formula  space group  case  theory  remark  result  experiment
lithium nickel vanadate (LiNiVO4)  Cmcm  Li-site Pb (Pb_Li), 1 in 4  vdW-DF-C09  -  theoretical widest gap in the density of states around EF 0.713 eV; theoretical HOMO-LUMO gap 0.000 eV  -
PbSi5C6  Cm  Si-site Ga (Ga_Si) (site 3 of 5), 1 in 10  RPBE  doubtful: it includes the strain energy of another functional's geometry  substitution energy 1.74 eV  -
PtNiGeSi  -  (110) film, about 7 Å thick ({110} on the underlying tetragonal axes), with Hf for the outermost Ge  r²SCAN  -  electron work function 3.49 eV  -
Al2InGaN4  Pm  -  GGA-PBE  -  theoretical density 5.031 g/cc; avg. NN distance rNN 1.937 Å; lattice parameter a 5.288 Å; lattice parameter b 3.247 Å; unit-cell edge length c 5.661 Å; ∠(a, c) of the conventional cell 90.31 deg  -
Fe3Co2Ni7  Pmm2  Ni-site Pt (Pt_Ni) (site 4 of 7), 14.3% Pt  GGA-PBEsol  -  average DOS within approximately ±0.4 eV of the Fermi level 0.845 states/eV per atom; spin polarisation near the Fermi level -46.30 %; cell spin magnetic moment 15.64 Bohr magnetons; largest atomic spin magnetic moment 2.873 Bohr magnetons  -
cubic cerium dioxide  -  (111) face, 6.3 Å film  HSEsol  -  theoretical electronic band gap 3.37 eV  bulk CeO2 (Fm-3m): band gap = 3.2 eV (bulk)
w-boron nitride  -  -  r²SCAN  -  lattice parameter a 2.547 Å; unit-cell edge length c 4.212 Å; theoretical density 3.485 g/cc; avg. NN distance rNN 1.562 Å; shortest interatomic distance d_min 1.562 Å  a = 2.55 Å (wurtzite, 300 K), density = 3.49 g/cm³ (wurtzite, calculated from X-ray data)
Ge2Si5  Imma  C substituting for Ge, 12.5% C  GGA-PBE  -  lattice parameter a 3.868 Å; lattice parameter b 27.02 Å; unit-cell edge length c 5.451 Å; ⟨dNN⟩ (dopant site, 4-fold coordination) 2.062 Å; change in cell volume per atom -4.415 %  -
RbKBa6  P-6m2  neutral Rb-on-Ba antisite (site 1 of 2), 24-atom cell  r²SCAN  -  average outward breathing displacement of the defect's nearest neighbours 0.038 Å; maximum atomic displacement in the host lattice 0.136 Å  -
B2 MgAu  Pm-3m  (110) surface, 16.1 Å film  PBE+D3  doubtful: it includes the strain energy of another functional's geometry  surface formation energy 1.40 J/m^2  -
MoGeSi  I4mm  neutral Ge monovacancy (V_Ge), 27-atom cell, from the pure elements  GGA-PBE  -  ΔEf 2.40 eV  -
alpha-beryllium iodide  -  Be-site B (B_Be), 10% B  LDA  -  theoretical widest gap in the density of states around EF 2.332 eV; theoretical HOMO-LUMO gap 0.205 eV  -
Hf2Au  I4/mmm  (110) face, 11.3 Å film  GGA-PBE  doubtful: it includes the strain energy of another functional's geometry  surface formation energy 1.91 J/m^2  -
SrPtSi  P2_13  (001) face, 13.1 Å film  GGA-PBE  -  average DOS within approximately ±0.2 eV of the Fermi level 0.455 states/eV per atom  -
ilmenite-type calcium stannate  -  (0001) face, 20.3 Å film  AM05  -  E_vac − E_CBM 0.94 eV  -
cubic zirconium nitride  -  (001) face, 15.9 Å film  GGA-PBEsol  -  surface formation energy 1.62 J/m^2  -